Calculated properties

Formula	Space group	Case	Method	Remark	Result
copper dialuminide	I4/mcm, No. 140	O atoms dispersed at random in the lattice interstices, concentration of 6.2 per 100 host sites, no thermal vibrations, isotropic average	PBEsol + Kubo-Greenwood	not checked against measurements	ρ_0 40.3 μΩ cm; concentration-normalised residual resistivity of the defects 6.5 μΩ cm per % of sites
IrSi(011) surface reaction cyclo[CH(CH₂CH₃)CH₂CH₂CH₂CH₂]* → cyclo[C(CH₂CH₃)CH₂CH₂CH₂CH₂]* + H* (silicon termination, unit cell with b < a < c)	-	-	optB88-vdW//rev-vdW-DF2	not checked against measurements	reaction energy at infinite separation of the adsorbed species -0.23 eV